* missing O atom near the interface of amorphous La2O3 with amorphous HfO2, 3.5 Å from interface 2 in a-La2O3, coordinated by 4 La: r²SCAN (remark: one site in one model; the glass itself may hold the carrier; a nearby site is lower; a lower state of another sort isn't counted; not converged with the cell's size; a lower structure may be missing; the same calculation in HSE06 missed its lab check) thermodynamic transition level ε(+2/+1) relative to the valence band maximum of amorphous La2O3 2.87 eV